With rev-vdW-DF2, we obtain for the band of the rock of CH3 bonded to C (mixed with the Si-O stretch of O bonded to Mo and Si; Mo-O stretch of O bonded to Mo and Si; the lower in wavenumber of 2 such; one mode per cell) at the reacting site after the step O-MoCl4* + AlEt3 → O-MoEtCl3* + AlEt2Cl (earlier: MoCl5 binds at O-H and loses Cl as HCl) on α-cristobalite SiO2(101) with 4.9 single silanols per nm² (1.6 nm² cell) (remark: such values missed their lab check in r2SCAN+rVV10; the product may have lower forms) an ω_harm of 889 1/cm.